Calculated properties

Calculations on Mg5Ir4Sn [C2/m] with r2SCAN meta-GGA yield a spectral width of the hyperbolic regime of 0.00 eV and an average imaginary part of the interband relative permittivity (800–2500 nm) of 44.
With r2SCAN meta-GGA, we obtain for CrFe2Ni9 [P4/mmm] a spectral width of the hyperbolic regime of 0.00 eV and an average imaginary part of the interband relative permittivity (800–2500 nm) of 51.
With r2SCAN+rVV10, we obtain for La2AsS [R-3m] a spectral width of the hyperbolic regime of 0.00 eV and an average imaginary part of the interband relative permittivity (800–2500 nm) of 0.94.
Calculations on Sc4Au5Zn [P4/mmm] with r2SCAN meta-GGA yield a spectral width of the hyperbolic regime of 0.00 eV and an average imaginary part of the interband relative permittivity (800–2500 nm) of 30.
Calculations on ScMg2Pd3 [Cmmm] with r2SCAN meta-GGA yield a spectral width of the hyperbolic regime of 0.00 eV and an average imaginary part of the interband relative permittivity (800–2500 nm) of 32.
Calculations on Ca2Mg3Au2Al [Cm] with r2SCAN meta-GGA yield a spectral width of the hyperbolic regime of 0.00 eV and an average imaginary part of the interband relative permittivity (800–2500 nm) of 39.
Calculations on Y2Ni2Ga [C2/c] with r2SCAN meta-GGA yield a spectral width of the hyperbolic regime of 0.00 eV and an average imaginary part of the interband relative permittivity (800–2500 nm) of 42.
Calculations on YbCu2 [P63/mmc] with r2SCAN meta-GGA yield a spectral width of the hyperbolic regime of 0.00 eV and an average imaginary part of the interband relative permittivity (800–2500 nm) of 58.
Calculations on TmPtGa [Pnma] with r2SCAN meta-GGA yield a spectral width of the hyperbolic regime of 0.00 eV and an average imaginary part of the interband relative permittivity (800–2500 nm) of 38.
Calculations on CaNi4Sn2 [I4/mcm] with r2SCAN meta-GGA yield a spectral width of the hyperbolic regime of 0.00 eV and an average imaginary part of the interband relative permittivity (800–2500 nm) of 32.
With r2SCAN meta-GGA, we obtain for AgZn3Ga3 [P63/m] a spectral width of the hyperbolic regime of 0.00 eV and an average imaginary part of the interband relative permittivity (800–2500 nm) of 103.
With r2SCAN meta-GGA, we obtain for BaNiIr2 [R-3m] a spectral width of the hyperbolic regime of 0.00 eV and an average imaginary part of the interband relative permittivity (800–2500 nm) of 35.
With r2SCAN meta-GGA, we obtain for Mg2Rh2Al [P4/mbm] a spectral width of the hyperbolic regime of 0.19 eV and an average imaginary part of the interband relative permittivity (800–2500 nm) of 12.
Calculations on Ag2Au3Zn4 [C2/m] with r2SCAN meta-GGA yield a spectral width of the hyperbolic regime of 0.00 eV and an average imaginary part of the interband relative permittivity (800–2500 nm) of 27.
Calculations on Y2AlSe [Cmcm] with r2SCAN meta-GGA yield a spectral width of the hyperbolic regime of 0.00 eV and an average imaginary part of the interband relative permittivity (800–2500 nm) of 25.
With r2SCAN meta-GGA, we obtain for BaZnSn4 [Cmcm] a spectral width of the hyperbolic regime of 0.00 eV and an average imaginary part of the interband relative permittivity (800–2500 nm) of 41.